First-principles data

compound & system & functional & remark & Al 2p3/2 XPS binding energy referred to the vacuum level of the surface before adsorption and calibrated to a single measured peak [eV] \\
\hline
pristine α-Al$_{2}$O$_{3}$(0001) & surface Al atom (bonded to 3 O, and to Cl of the adsorbate; 0.4 Å above the adsorbate-free surface's top heavy atom; one of 3 alike) beside reacted NbCl5 (split into Cl4Nb (on Al and O) and Cl (on Al)), adsorbed at a surface density of 0.73 × 10¹⁴ per cm² & HSE06 ΔSCF on r2SCAN+rVV10 geometries & its lab check passed, but had no case like this; its calibration, in a metal, may not carry over; other products may be lower & 78.97 \\